{"compound": "titanium (Ti)", "space_group": "P6₃/mmc", "system": "C bound to a monovacancy, vacancies in equilibrium, under 1 bar each of CH4 and H2, if no compound forms", "method": "r2SCAN meta-GGA", "remark": "not checked against measurements; a site further from the vacancy may bind it more", "log10 of the solubility in C atoms per host atom (100 °C)": -12.2, "log10 of the solubility in C atoms per host atom (400 °C)": -4.1}
{"compound": "Pd", "space_group": "Fm-3m", "system": "C trapped at a vacancy, vacancies in equilibrium, under 1 bar each of CH4 and H2, if no compound forms", "method": "RPBE on rescaled r2SCAN geometries", "remark": "not checked against measurements; run without spin, though r2SCAN would give the crystal moments; a site further from the vacancy may bind it more", "log10 of the solubility in C atoms per host atom (100 °C)": -27.0, "log10 of the solubility in C atoms per host atom (400 °C)": -12.3, "log10 of the solubility in C atoms per host atom (800 °C)": -5.2}
{"compound": "Ir", "space_group": "Fm-3m", "system": "interstitial C, under 1 bar each of CH4 and H2, if no compound forms", "method": "RPBE on rescaled r2SCAN geometries", "remark": "the same calculation in r2SCAN missed its lab check on heats of solution", "log10 of the solubility in C atoms per host atom (100 °C)": -42.5, "log10 of the solubility in C atoms per host atom (400 °C)": -21.3, "log10 of the solubility in C atoms per host atom (800 °C)": -11.2}